HSE06+SOC run on HfIn2S3 in P2_1/m finished: undoped electrical conductivity over relaxation time along the third principal axis at 300 K = 0.086 ×10¹⁸ per Ω m s, undoped electrical conductivity over relaxation time along the third principal axis at 600 K = 0.53 ×10¹⁸ per Ω m s, undoped electrical conductivity over relaxation time along the third principal axis at 900 K = 1.1 ×10¹⁸ per Ω m s
r2SCAN run on IrPtAgO6 in P-31c, for T = 600 K finished: median MFP of heat-carrying phonons = 16 nm, v_median of heat-carrying phonons = 2.3 km s⁻¹, median phonon lifetime (heat-carrying modes) = 6.6 ps
r2SCAN+rVV10 run on IrSbSe4 in C2/m, for T = 300 K finished: v_median of heat carriers along the axis of largest κ = 2.1 km s⁻¹, median τ of heat-carrying phonons along the κ_max direction = 24 ps
r2SCAN+SOC run on wolframite-type gallium niobate, mobile holes (h⁺) finished: S at carrier concentration 1e+18 cm⁻³ and T = 900 K = 878 μV K⁻¹, S at carrier concentration 1e+19 cm⁻³ and T = 900 K = 680 μV K⁻¹, S at carrier concentration 1e+20 cm⁻³ and T = 900 K = 481 μV K⁻¹, S at carrier concentration 1e+21 cm⁻³ and T = 900 K = 284 μV K⁻¹